Calculated properties

Calculations on Nb on Cd's site in zinc-blende CdTe in F-43m with r²SCAN+rVV10 yield a distance from the Nb atom to its nearest neighbour, Te (charge +2) of 2.70 Å, a displacement of the Nb atom from the lattice site (charge +2) of 0.06 Å, a distance from the Nb atom to its nearest neighbour, Te (charge +1) of 2.77 Å, a displacement of the Nb atom from the lattice site (charge +1) of 0.07 Å, a distance from the Nb atom to its nearest neighbour, Te (charge 0) of 2.80 Å and a displacement of the Nb atom from the lattice site (charge 0) of 0.15 Å.